Calculated properties

With DFT (PBEsol), we obtain for tetragonal tin dioxide (I4$_{1}$/amd) (remark: doubtful) a directionally averaged hole effective mass (harmonic mean) of 3.081 m0.

Calculations on a Pt-for-Co substitution in cubic Co$_{2}$FeSi (Fm$\bar{3}$m) (substitution level 1/16) with HSEsol yield a mean density of states in a window of roughly ±0.4 eV centred on E$_{F}$ of 0.114 states/eV per atom, a DOS spin polarization near E$_{F}$ of 98.58 %, a total magnetic moment per cell of 49 μ_B and a highest spin moment of any atom of 3.350 μ_B.

With r2SCAN+rVV10, we obtain for a Co-for-Ge substitution in trigonal Sc$_{3}$GeS$_{2}$ (P$\bar{3}$m1) (substitution level 1/4) a mean density of states in a window of roughly ±0.4 eV centred on E$_{F}$ of 0.476 states/eV per atom.

Calculations on the (10$\bar{1}$1) facet of trigonal Li$_{2}$NbF$_{6}$ (P$\bar{3}$1m) (12.5 Å slab) with hybrid DFT (HSE06) yield a mean density of states in a window of roughly ±0.2 eV centred on E$_{F}$ of 0.515 states/eV per atom.

With CAM-B3LYP, we obtain for orthorhombic Ag$_{2}$GeS$_{2}$Se (Cmc2$_{1}$) a calculated bandgap of 4.30 eV.

With DFT (LDA), we obtain for Sc3RuAl2 (P4/mmm) a mean density of states in a window of roughly ±0.4 eV centred on E$_{F}$ of 0.421 states/eV per atom.

With DFT (r2SCAN), we obtain for a neutral Y vacancy in tetragonal Ca$_{2}$YAg (P4mm) (supercell size: 32 atoms, reference: pure elements) a formation enthalpy of 1.20 eV.

Calculations on N substituting for B (4-fold site) in MgB4 (Pnma) (1 in 32) with DFT (PBEsol) yield a substitutional energy of 0.91 eV.

Calculations on monoclinic Ca$_{3}$LaTi$_{4}$O$_{12}$ (Pm) with HISS yield a mean density of states in a window of roughly ±0.4 eV centred on E$_{F}$ of 0.169 states/eV per atom.

With DFT (PBEsol), we obtain for the (10-10) surface of La6RuSn2 (P-62m) (14.5 Å film) a specific surface energy of 0.95 J/m^2.

With DFT (PBEsol), we obtain for the (110) surface of Hf2NbGe (P4/mmm) (4.9 Å film) a calculated bandgap of 0.00 eV.

Calculations on a neutral S vacancy (site 1 of 6) in BaBS3 (P1) (30-atom cell, from the pure elements) with hybrid DFT (HSE06) yield a formation enthalpy of 2.16 eV.